Simulation summary

Formula  System  Method  Median free path (heat carriers) [nm]  Median speed (heat carriers) [km/s]  Median lifetime (heat carriers) [ps]
mullite-type Bi2Fe4O9  300 K  r2SCAN+U  73  2.3  32